First-principles data

clean TiN(100), reaction C2H5S2* → C2H4 + HS* + S* at a full inhibitor layer of 1,2-ethanedithiol (bound by ethanedithiol → C2H5S2* + ½ H2; 3.4 per nm²), surface cell area 1.78 nm² by transition-state theory on r²SCAN+rVV10 (remark: this method missed its lab check on layers' densities and losses; a structure isn't fully relaxed; other bonds change too; the products may lie far above their lowest places; the reference surface relaxed to a lower form; with estimated vibrations) -> log10 of the reverse rate constant in s⁻¹ (250 °C) 0.5
clean W(110) surface, reaction [C6H6N]* + Si(OH)(OtBu)3 → OH* + [C6H6N]Si(OtBu)3* (Si(OH)(OtBu)3 = tris(tert-butoxy)(hydroxy)silane) at a full inhibitor layer of aniline (bound by aniline → C6H6N* + ½ H2; 2.7 per nm²), surface cell area 1.48 nm² by r²SCAN+rVV10 (remark: an unconfirmed saddle) -> Bader charge of the reacting W atom at the transition state 0.19 e, Bader charge of the reacting N atom at the transition state -1.28 e, Bader charge of the reacting Si atom at the transition state 3.31 e, Bader charge of the reacting O atom at the transition state -1.39 e